Relaxed structures from a DFT study of Ga on Sb's site in GaSb (F-43m)

They can include metastable forms and reference structures, such as a clean host or a free molecule. Learned potentials proposed many of the starting structures, and made any amorphous part.

A periodic cell (Ga109Sb107, charge -2), relaxed in HSE06:
216
Lattice="0.0002 0 -18.3959 18.3976 0 -0.0002 0 -18.3979 0" pbc="T T T"
Ga 6.1 -18.393 -18.393
Ga 3.07 -15.364 -18.392
Ga 18.393 -6.099 -18.393
Ga 15.364 -3.07 -18.393
Sb 1.502 -16.884 -16.885
Sb 7.66 -16.868 -16.868
Sb 13.806 -16.866 -16.865
Sb 4.594 -13.803 -16.868
Sb 10.733 -13.799 -16.864
Sb 16.866 -13.806 -16.865
Sb 1.532 -10.731 -16.867
Sb 7.663 -10.729 -16.865
Sb 13.799 -10.733 -16.864
Sb 4.595 -7.654 -16.868
Sb 10.729 -7.663 -16.865
Sb 16.868 -7.66 -16.869
Sb 1.56 -4.572 -16.89
Sb 7.654 -4.595 -16.868
Sb 13.803 -4.594 -16.869
Sb 4.573 -1.559 -16.89
Sb 10.731 -1.532 -16.868
Sb 16.884 -1.502 -16.886
Ga 3.069 -18.393 -15.363
Ga 18.393 -3.069 -15.363
Ga 0.019 -15.341 -15.339
Ga 6.13 -15.334 -15.332
Ga 12.271 -15.337 -15.335
Ga 3.067 -12.267 -15.333
Ga 9.198 -12.266 -15.333
Ga 15.337 -12.271 -15.335
Ga -0.001 -9.197 -15.333
Ga 6.125 -9.192 -15.338
Ga 12.266 -9.198 -15.333
Ga 3.044 -6.118 -15.344
Ga 9.192 -6.125 -15.338
Ga 15.334 -6.13 -15.332
Ga 12.267 -3.067 -15.334
Ga 6.119 -3.044 -15.344
Ga 9.197 0.002 -15.333
Ga 15.341 -0.019 -15.339
Sb 4.594 -16.868 -13.803
Sb 10.733 -16.865 -13.799
Sb 16.866 -16.866 -13.805
Sb 1.532 -13.796 -13.796
Sb 7.664 -13.798 -13.799
Sb 13.8 -13.8 -13.799
Sb 4.598 -10.729 -13.8
Sb 10.731 -10.731 -13.798
Sb 16.865 -10.733 -13.799
Sb 1.533 -7.665 -13.798
Sb 7.662 -7.662 -13.801
Sb 13.798 -7.664 -13.799
Sb 4.595 -4.595 -13.809
Sb 10.729 -4.598 -13.8
Sb 16.868 -4.594 -13.803
Sb 1.532 -1.531 -13.819
Sb 7.665 -1.532 -13.798
Sb 13.796 -1.532 -13.796
Ga 3.068 -15.335 -12.266
Ga 9.198 -15.333 -12.265
Ga 15.338 -15.338 -12.268
Ga 0.002 -12.266 -12.263
Ga 6.13 -12.266 -12.265
Ga 12.267 -12.267 -12.266
Ga 3.063 -9.197 -12.266
Ga 9.196 -9.196 -12.267
Ga 15.333 -9.198 -12.265
Ga -0.001 -6.13 -12.266
Ga 6.125 -6.125 -12.271
Ga 12.265 -6.13 -12.266
Ga 3.06 -3.06 -12.276
Ga 9.197 -3.063 -12.266
Ga 15.335 -3.068 -12.266
Ga 0.006 -0.006 -12.274
Ga 6.13 0.002 -12.266
Ga 12.266 -0.002 -12.263
Sb 1.533 -16.868 -10.731
Sb 7.664 -16.865 -10.73
Sb 13.801 -16.866 -10.731
Sb 4.599 -13.799 -10.73
Sb 10.732 -13.799 -10.731
Sb 16.866 -13.801 -10.731
Sb 1.533 -10.732 -10.732
Sb 7.665 -10.731 -10.732
Sb 13.799 -10.733 -10.731
Sb 4.598 -7.663 -10.734
Sb 10.731 -7.665 -10.732
Sb 16.864 -7.664 -10.73
Sb 1.532 -4.595 -10.733
Sb 7.663 -4.598 -10.734
Sb 13.799 -4.599 -10.73
Sb 4.595 -1.532 -10.733
Sb 10.732 -1.533 -10.732
Sb 16.868 -1.533 -10.731
Ga 0 -15.337 -9.193
Ga 6.127 -15.337 -9.193
Ga 12.268 -15.334 -9.196
Ga 3.064 -12.266 -9.197
Ga 9.197 -12.267 -9.196
Ga 15.334 -12.268 -9.196
Ga 0.002 -9.2 -9.197
Ga 6.13 -9.198 -9.198
Ga 12.267 -9.198 -9.196
Ga 3.067 -6.129 -9.197
Ga 9.198 -6.13 -9.198
Ga 15.337 -6.127 -9.193
Ga 0.006 -3.062 -9.187
Ga 6.129 -3.067 -9.197
Ga 12.266 -3.064 -9.197
Ga 3.062 -0.006 -9.187
Ga 9.2 -0.002 -9.197
Ga 15.337 0 -9.193
Sb 4.598 -16.866 -7.657
Sb 10.732 -16.866 -7.663
Sb 16.872 -16.873 -7.656
Sb 1.535 -13.798 -7.665
Sb 7.664 -13.8 -7.663
Sb 13.801 -13.801 -7.662
Sb 4.599 -10.733 -7.664
Sb 10.732 -10.733 -7.664
Sb 16.866 -10.733 -7.663
Sb 1.532 -7.667 -7.668
Sb 7.664 -7.664 -7.665
Sb 13.8 -7.664 -7.663
Sb 4.594 -4.594 -7.661
Sb 10.733 -4.599 -7.665
Sb 16.866 -4.598 -7.658
Sb 7.667 -1.532 -7.668
Sb 13.798 -1.535 -7.665
Sb 1.533 -1.533 -7.646
Ga 3.048 -15.344 -6.119
Ga 9.195 -15.338 -6.126
Ga 15.337 -15.337 -6.127
Ga 0 -12.27 -6.127
Ga 6.127 -12.271 -6.126
Ga 12.268 -12.268 -6.129
Ga 3.068 -9.197 -6.129
Ga 9.198 -9.198 -6.13
Ga 15.338 -9.195 -6.126
Ga 0.019 -6.124 -6.122
Ga 6.13 -6.13 -6.13
Ga 12.27 -6.128 -6.126
Ga 3.07 -3.07 -6.1
Ga 9.197 -3.068 -6.129
Ga 15.344 -3.048 -6.12
Ga 0 0 -6.094
Ga 6.124 -0.019 -6.122
Ga 12.27 0 -6.127
Sb 1.568 -16.891 -4.573
Sb 7.658 -16.866 -4.598
Sb 13.807 -16.873 -4.591
Sb 4.597 -13.806 -4.598
Sb 10.732 -13.801 -4.598
Sb 16.872 -13.808 -4.591
Sb 1.533 -10.732 -4.596
Sb 7.664 -10.733 -4.599
Sb 13.801 -10.733 -4.598
Sb 4.594 -7.66 -4.595
Sb 10.733 -7.664 -4.599
Sb 16.866 -7.658 -4.598
Sb 1.502 -4.577 -4.58
Sb 7.66 -4.594 -4.595
Sb 13.806 -4.598 -4.598
Sb 16.89 -1.568 -4.573
Sb 4.577 -1.502 -4.58
Sb 10.732 -1.533 -4.596
Ga 0 -15.37 -3.066
Ga 12.27 -15.337 -3.066
Ga 3.062 -12.276 -3.061
Ga 9.2 -12.266 -3.064
Ga 15.337 -12.27 -3.066
Ga 0.006 -9.189 -3.061
Ga 6.129 -9.197 -3.068
Ga 12.266 -9.2 -3.065
Ga 3.069 -6.099 -3.071
Ga 9.196 -6.13 -3.068
Ga 6.099 -3.069 -3.071
Ga 12.276 -3.062 -3.061
Ga 9.189 -0.006 -3.061
Ga 15.369 0 -3.066
Ga 6.124 -15.341 -3.047
Ga 15.341 -6.124 -3.047
Ga 0.128 -2.948 -2.938
Ga 2.948 -0.128 -2.938
Sb 4.577 -16.884 -1.564
Sb 16.884 -4.577 -1.564
Sb 10.732 -16.868 -1.533
Sb 16.89 -16.891 -1.498
Sb 1.533 -13.817 -1.533
Sb 7.667 -13.796 -1.534
Sb 13.798 -13.798 -1.532
Sb 4.595 -10.731 -1.534
Sb 10.731 -10.732 -1.533
Sb 16.868 -10.732 -1.533
Sb 7.664 -7.665 -1.534
Sb 13.795 -7.667 -1.534
Sb 1.531 -7.644 -1.535
Sb 4.572 -4.572 -1.507
Sb 10.73 -4.595 -1.534
Ga 1.527 -1.527 -1.539
Sb 7.644 -1.531 -1.535
Sb 13.817 -1.533 -1.533
Ga 2.937 -2.936 -0.13
Ga 0.128 -0.128 -0.118
Ga 9.197 -15.335 0.001
Ga 15.344 -15.344 -0.019
Ga 0.006 -12.276 -0.005
Ga 6.129 -12.267 0.001
Ga 12.266 -12.266 -0.003
Ga 3.06 -9.187 -0.006
Ga 9.197 -9.197 -0.004
Ga 15.334 -9.197 0.001
Ga 6.118 -6.118 -0.022
Ga 12.267 -6.129 0.001
Ga 9.187 -3.06 -0.006
Ga 12.276 -0.006 -0.005

A periodic cell (Ga109Sb107, charge -1, net moment 1 μB), relaxed in HSE06:
216
Lattice="0.0002 0 -18.3959 18.3976 0 -0.0002 0 -18.3979 0" pbc="T T T"
Ga 0.008 -6.107 -18.383
Ga 12.263 -6.131 -18.394
Ga 15.346 -3.065 -18.381
Sb 1.499 -16.905 -16.9
Sb 7.656 -16.872 -16.871
Sb 13.802 -16.864 -16.863
Sb 4.588 -13.814 -16.874
Sb 10.73 -13.8 -16.865
Sb 16.866 -13.805 -16.865
Sb 1.533 -10.732 -16.867
Sb 7.66 -10.736 -16.866
Sb 13.8 -10.733 -16.864
Sb 4.598 -7.658 -16.864
Sb 10.729 -7.668 -16.863
Sb 16.869 -7.66 -16.866
Sb 1.564 -4.578 -16.875
Sb 7.66 -4.598 -16.863
Sb 13.797 -4.599 -16.862
Sb 4.577 -1.564 -16.886
Sb 10.73 -1.533 -16.865
Sb 16.869 -1.508 -16.865
Ga 18.394 -3.072 -15.355
Ga 3.064 -0.004 -15.364
Ga 0.01 -15.353 -15.347
Ga 6.127 -15.338 -15.336
Ga 12.266 -15.335 -15.334
Ga 3.064 -12.274 -15.338
Ga 9.196 -12.268 -15.334
Ga 15.336 -12.269 -15.334
Ga 0.002 -9.197 -15.332
Ga 6.126 -9.198 -15.337
Ga 12.266 -9.2 -15.332
Ga 3.054 -6.125 -15.335
Ga 9.195 -6.13 -15.334
Ga 15.334 -6.132 -15.33
Ga 6.123 -3.053 -15.34
Ga 12.264 -3.067 -15.329
Ga 9.194 -0.001 -15.334
Ga 15.329 -0.01 -15.327
Sb 4.592 -16.872 -13.807
Sb 10.73 -16.865 -13.8
Sb 16.864 -16.865 -13.8
Sb 1.531 -13.804 -13.803
Sb 7.662 -13.801 -13.801
Sb 13.799 -13.799 -13.799
Sb 4.597 -10.736 -13.803
Sb 10.731 -10.733 -13.798
Sb 16.866 -10.731 -13.799
Sb 1.534 -7.667 -13.796
Sb 7.663 -7.666 -13.801
Sb 13.799 -7.665 -13.797
Sb 4.599 -4.598 -13.803
Sb 10.73 -4.6 -13.797
Sb 16.867 -4.596 -13.8
Sb 1.531 -1.534 -13.812
Sb 7.665 -1.534 -13.798
Sb 13.792 -1.533 -13.791
Ga 3.065 -15.337 -12.269
Ga 9.197 -15.333 -12.267
Ga 15.334 -15.333 -12.265
Ga -0.001 -12.267 -12.266
Ga 6.129 -12.268 -12.268
Ga 12.266 -12.267 -12.265
Ga 3.064 -9.202 -12.267
Ga 9.197 -9.198 -12.267
Ga 15.333 -9.198 -12.264
Ga 0.001 -6.131 -12.266
Ga 6.129 -6.13 -12.268
Ga 12.266 -6.131 -12.264
Ga 3.064 -3.062 -12.274
Ga 9.199 -3.064 -12.264
Ga 15.334 -3.067 -12.265
Ga 0.005 -0.005 -12.272
Ga 6.129 0 -12.27
Ga 12.262 0 -12.262
Sb 1.533 -16.867 -10.731
Sb 7.663 -16.865 -10.733
Sb 13.798 -16.863 -10.732
Sb 4.598 -13.8 -10.733
Sb 10.732 -13.799 -10.732
Sb 16.865 -13.797 -10.73
Sb 1.534 -10.731 -10.73
Sb 7.665 -10.733 -10.733
Sb 13.8 -10.731 -10.73
Sb 4.6 -7.668 -10.735
Sb 10.732 -7.665 -10.731
Sb 16.867 -7.663 -10.728
Sb 1.534 -4.596 -10.733
Sb 7.666 -4.6 -10.734
Sb 13.801 -4.598 -10.728
Sb 4.597 -1.533 -10.733
Sb 10.733 -1.533 -10.73
Sb 16.867 -1.532 -10.732
Ga 15.334 -18.396 -9.198
Ga 0.001 -15.333 -9.197
Ga 6.129 -15.335 -9.198
Ga 12.267 -15.331 -9.196
Ga 3.064 -12.266 -9.198
Ga 9.198 -12.267 -9.198
Ga 15.334 -12.263 -9.194
Ga 0.001 -9.195 -9.192
Ga 6.131 -9.2 -9.198
Ga 12.267 -9.197 -9.197
Ga 3.069 -6.132 -9.201
Ga 9.2 -6.132 -9.197
Ga 15.336 -6.129 -9.193
Ga 0.009 -3.059 -9.193
Ga 6.134 -3.067 -9.2
Ga 12.268 -3.064 -9.195
Ga 3.065 -0.003 -9.193
Ga 9.201 0 -9.201
Sb 4.6 -16.864 -7.662
Sb 10.731 -16.864 -7.665
Sb 16.866 -16.865 -7.665
Sb 1.534 -13.797 -7.666
Sb 7.664 -13.799 -7.664
Sb 13.801 -13.797 -7.663
Sb 4.599 -10.733 -7.664
Sb 10.733 -10.731 -7.664
Sb 16.869 -10.729 -7.658
Sb 1.538 -7.657 -7.657
Sb 7.666 -7.666 -7.665
Sb 13.803 -7.662 -7.66
Sb 4.601 -4.6 -7.668
Sb 10.735 -4.598 -7.663
Sb 16.872 -4.591 -7.657
Sb 1.536 -1.53 -7.651
Sb 7.672 -1.533 -7.672
Sb 13.801 -1.53 -7.663
Ga 0.002 -18.385 -6.115
Ga 12.266 -18.396 -6.129
Ga 3.055 -15.339 -6.128
Ga 9.198 -15.333 -6.129
Ga 15.335 -15.333 -6.129
Ga 0.001 -12.27 -6.125
Ga 6.129 -12.27 -6.128
Ga 12.269 -12.263 -6.13
Ga 3.068 -9.198 -6.126
Ga 9.2 -9.199 -6.131
Ga 15.339 -9.191 -6.125
Ga 0.013 -6.112 -6.114
Ga 6.133 -6.132 -6.13
Ga 12.27 -6.129 -6.127
Ga 3.082 -3.065 -6.118
Ga 9.198 -3.068 -6.129
Ga 15.341 -3.054 -6.123
Ga 6.135 -0.011 -6.135
Sb 1.562 -16.882 -4.584
Sb 7.663 -16.866 -4.599
Sb 13.799 -16.865 -4.597
Sb 4.597 -13.805 -4.598
Sb 10.733 -13.797 -4.598
Sb 16.871 -13.807 -4.593
Sb 1.534 -10.732 -4.595
Sb 7.664 -10.731 -4.598
Sb 13.805 -10.729 -4.595
Sb 4.597 -7.66 -4.595
Sb 10.735 -7.663 -4.597
Sb 16.875 -7.653 -4.589
Sb 1.533 -4.561 -4.566
Sb 7.663 -4.596 -4.597
Sb 13.807 -4.591 -4.592
Sb 4.598 -1.509 -4.595
Sb 10.732 -1.532 -4.597
Sb 16.885 -1.536 -4.579
Ga 15.349 -18.385 -3.064
Ga -0.001 -15.365 -3.067
Ga 6.114 -15.354 -3.057
Ga 12.267 -15.333 -3.065
Ga 3.063 -12.276 -3.061
Ga 9.197 -12.268 -3.067
Ga 15.338 -12.27 -3.065
Ga 0.01 -9.192 -3.056
Ga 6.13 -9.197 -3.064
Ga 12.272 -9.195 -3.066
Ga 3.08 -6.107 -3.058
Ga 9.197 -6.131 -3.066
Ga 15.35 -6.111 -3.053
Ga 6.108 -3.072 -3.07
Ga 12.27 -3.059 -3.058
Ga 9.191 -0.005 -3.061
Ga 0.09 -2.948 -2.979
Ga 2.943 -0.146 -3
Sb 4.561 -16.906 -1.567
Sb 10.732 -16.867 -1.534
Sb 16.879 -16.882 -1.504
Sb 1.531 -13.815 -1.535
Sb 7.659 -13.805 -1.536
Sb 13.797 -13.797 -1.532
Sb 4.595 -10.732 -1.534
Sb 10.733 -10.731 -1.533
Sb 16.869 -10.732 -1.532
Sb 7.667 -7.667 -1.532
Sb 13.806 -7.657 -1.529
Sb 1.536 -7.647 -1.53
Sb 4.587 -4.578 -1.502
Sb 10.73 -4.596 -1.532
Sb 16.899 -4.56 -1.534
Ga 1.563 -1.509 -1.502
Sb 7.65 -1.534 -1.535
Sb 13.812 -1.53 -1.531
Ga 2.948 -2.965 -0.118
Ga 0.068 -0.146 -0.123
Ga 3.058 -15.374 -0.008
Ga 9.194 -15.337 -0.002
Ga 15.336 -15.339 -0.012
Ga 0.005 -12.276 -0.003
Ga 6.124 -12.274 -0.003
Ga 12.265 -12.266 -0.003
Ga 3.065 -9.191 -0.002
Ga 9.196 -9.202 -0.003
Ga 15.338 -9.198 0.001
Ga 6.128 -6.125 -0.013
Ga 9.189 -3.062 -0.003
Ga 6.098 -0.005 -0.003
Ga 12.271 -0.003 -0.001

A periodic cell (Ga109Sb107), relaxed in HSE06:
216
Lattice="0.0002 0 -18.3959 18.3976 0 -0.0002 0 -18.3979 0" pbc="T T T"
Ga 6.127 -6.133 -18.394
Ga 12.281 -6.11 -18.378
Ga 9.202 -3.063 -18.375
Sb 1.523 -16.873 -16.872
Sb 7.667 -16.863 -16.861
Sb 13.764 -16.917 -16.908
Sb 4.597 -13.799 -16.865
Sb 10.735 -13.805 -16.866
Sb 16.851 -13.82 -16.877
Sb 1.526 -10.739 -16.866
Sb 7.668 -10.733 -16.864
Sb 13.798 -10.732 -16.868
Sb 4.596 -7.671 -16.862
Sb 10.737 -7.659 -16.864
Sb 16.865 -7.659 -16.863
Sb 1.532 -4.6 -16.86
Sb 7.66 -4.602 -16.858
Sb 13.833 -4.58 -16.867
Sb 16.849 -1.567 -16.879
Sb 4.598 -1.533 -16.863
Sb 10.728 -1.511 -16.852
Ga 12.267 -15.361 -15.353
Ga 15.325 -0.011 -15.365
Ga 6.13 -15.334 -15.333
Ga 18.388 -15.341 -15.34
Ga 3.061 -12.269 -15.336
Ga 9.203 -12.269 -15.334
Ga 15.325 -12.278 -15.342
Ga 6.133 -9.202 -15.332
Ga 12.269 -9.196 -15.333
Ga 18.391 -9.201 -15.337
Ga 3.064 -6.134 -15.331
Ga 9.201 -6.133 -15.33
Ga 15.325 -6.128 -15.33
Ga 6.129 -3.067 -15.326
Ga 12.262 -3.074 -15.35
Ga 18.393 -3.06 -15.335
Ga 3.06 -0.002 -15.334
Ga 9.187 -0.006 -15.32
Sb 4.596 -16.864 -13.799
Sb 10.731 -16.865 -13.796
Sb 16.856 -16.873 -13.808
Sb 1.529 -13.802 -13.802
Sb 7.667 -13.797 -13.799
Sb 13.796 -13.809 -13.807
Sb 4.598 -10.734 -13.798
Sb 10.735 -10.73 -13.8
Sb 16.861 -10.739 -13.805
Sb 1.53 -7.669 -13.8
Sb 7.667 -7.666 -13.796
Sb 13.801 -7.667 -13.795
Sb 4.597 -4.602 -13.795
Sb 10.734 -4.598 -13.798
Sb 16.868 -4.6 -13.799
Sb 1.535 -1.535 -13.796
Sb 7.657 -1.534 -13.787
Sb 13.797 -1.535 -13.808
Ga 3.063 -15.334 -12.268
Ga 9.199 -15.331 -12.264
Ga 15.327 -15.339 -12.27
Ga 6.132 -12.267 -12.266
Ga 12.261 -12.269 -12.269
Ga 18.392 -12.269 -12.27
Ga 3.063 -9.2 -12.267
Ga 9.2 -9.199 -12.264
Ga 15.328 -9.205 -12.269
Ga -0.001 -6.134 -12.266
Ga 6.134 -6.133 -12.264
Ga 12.267 -6.131 -12.267
Ga 3.068 -3.066 -12.262
Ga 9.201 -3.068 -12.265
Ga 15.332 -3.064 -12.273
Ga 6.127 0.001 -12.261
Ga 12.269 -0.005 -12.27
Ga 18.393 -0.002 -12.271
Sb 1.531 -16.864 -10.734
Sb 7.664 -16.862 -10.732
Sb 13.798 -16.867 -10.73
Sb 4.599 -13.798 -10.732
Sb 10.733 -13.794 -10.73
Sb 16.862 -13.799 -10.734
Sb 1.532 -10.734 -10.732
Sb 7.669 -10.73 -10.729
Sb 13.8 -10.73 -10.729
Sb 4.601 -7.666 -10.73
Sb 10.737 -7.662 -10.727
Sb 16.866 -7.671 -10.735
Sb 1.535 -4.602 -10.733
Sb 7.669 -4.597 -10.727
Sb 13.801 -4.596 -10.733
Sb 4.601 -1.533 -10.729
Sb 10.733 -1.531 -10.731
Sb 16.864 -1.533 -10.732
Ga 9.2 -18.395 -9.2
Ga 6.134 -15.329 -9.197
Ga 12.266 -15.331 -9.199
Ga 18.395 -15.334 -9.201
Ga 3.064 -12.267 -9.199
Ga 9.2 -12.261 -9.194
Ga 15.328 -12.267 -9.198
Ga 6.133 -9.198 -9.198
Ga 12.263 -9.193 -9.189
Ga 18.395 -9.202 -9.198
Ga 3.067 -6.133 -9.197
Ga 9.202 -6.13 -9.196
Ga 15.334 -6.133 -9.204
Ga 0.004 -3.067 -9.202
Ga 6.135 -3.065 -9.196
Ga 12.275 -3.057 -9.198
Ga 3.069 0.001 -9.204
Ga 15.333 -0.002 -9.196
Sb 4.599 -16.862 -7.667
Sb 10.73 -16.86 -7.669
Sb 16.867 -16.863 -7.664
Sb 1.532 -13.797 -7.664
Sb 7.668 -13.794 -7.663
Sb 13.799 -13.796 -7.666
Sb 4.602 -10.73 -7.662
Sb 10.739 -10.727 -7.655
Sb 16.864 -10.733 -7.663
Sb 1.535 -7.666 -7.664
Sb 7.673 -7.661 -7.658
Sb 13.807 -7.651 -7.651
Sb 4.604 -4.597 -7.662
Sb 10.743 -4.587 -7.657
Sb 16.87 -4.602 -7.671
Sb 1.543 -1.533 -7.674
Sb 7.668 -1.526 -7.663
Sb 13.803 -1.528 -7.653
Ga 6.13 -18.395 -6.131
Ga 12.267 -18.378 -6.128
Ga 3.067 -15.331 -6.132
Ga 9.201 -15.33 -6.13
Ga 15.323 -15.337 -6.133
Ga 6.137 -12.261 -6.131
Ga 12.267 -12.27 -6.124
Ga 18.394 -12.269 -6.129
Ga 3.066 -9.199 -6.131
Ga 9.206 -9.19 -6.125
Ga 15.333 -9.198 -6.123
Ga 0.001 -6.133 -6.13
Ga 6.135 -6.13 -6.129
Ga 12.272 -6.106 -6.112
Ga 3.065 -3.068 -6.13
Ga 9.201 -3.06 -6.13
Ga 15.353 -3.063 -6.129
Ga 0.01 -0.006 -6.144
Sb 1.535 -16.865 -4.6
Sb 7.661 -16.86 -4.601
Sb 13.825 -16.878 -4.589
Sb 4.601 -13.794 -4.598
Sb 10.738 -13.806 -4.593
Sb 16.861 -13.805 -4.597
Sb 1.53 -10.73 -4.596
Sb 7.676 -10.727 -4.592
Sb 13.8 -10.732 -4.593
Sb 4.603 -7.662 -4.594
Sb 16.864 -7.659 -4.594
Sb 10.749 -7.65 -4.582
Sb 1.533 -4.598 -4.597
Sb 7.674 -4.587 -4.588
Sb 13.814 -4.549 -4.555
Sb 4.599 -1.531 -4.598
Sb 10.747 -1.518 -4.584
Sb 16.876 -1.511 -4.603
Ga 9.203 -18.378 -3.064
Ga 12.263 -15.364 -3.068
Ga 18.375 -15.361 -3.065
Ga 6.132 -15.331 -3.065
Ga 3.062 -12.269 -3.07
Ga 9.208 -12.27 -3.064
Ga 15.328 -12.275 -3.061
Ga 6.141 -9.193 -3.068
Ga 12.279 -9.195 -3.053
Ga 18.395 -9.196 -3.062
Ga 3.063 -6.131 -3.064
Ga 9.219 -6.106 -3.059
Ga 15.349 -6.11 -3.051
Ga 6.132 -3.057 -3.056
Ga 18.378 -3.074 -3.07
Ga 3.06 -0.005 -3.062
Ga 12.326 -2.949 -3.005
Ga 15.204 -0.158 -3.033
Sb 16.82 -16.917 -1.567
Sb 4.6 -16.866 -1.534
Sb 10.742 -16.878 -1.506
Sb 1.523 -13.809 -1.535
Sb 7.665 -13.796 -1.533
Sb 13.794 -13.814 -1.537
Sb 4.602 -10.73 -1.531
Sb 10.738 -10.732 -1.531
Sb 16.86 -10.732 -1.533
Sb 1.535 -7.667 -1.531
Sb 7.68 -7.651 -1.524
Sb 13.805 -7.649 -1.527
Sb 4.597 -4.596 -1.531
Sb 16.861 -4.58 -1.499
Sb 10.776 -4.549 -1.518
Sb 1.523 -1.535 -1.535
Sb 7.678 -1.528 -1.529
Ga 13.855 -1.497 -1.476
Ga 15.222 -2.978 -0.109
Ga 12.298 -0.158 -0.128
Ga 15.314 -15.38 -0.017
Ga 3.06 -15.339 -0.004
Ga 9.198 -15.337 -0.008
Ga 6.133 -12.267 -0.004
Ga 12.271 -12.275 -0.003
Ga 18.386 -12.278 -0.006
Ga 3.062 -9.205 -0.003
Ga 9.208 -9.198 0.001
Ga 15.333 -9.193 0.001
Ga 0 -6.128 -0.007
Ga 3.058 -3.064 0
Ga 6.134 -0.002 0.001
Ga 18.363 -0.011 -0.007
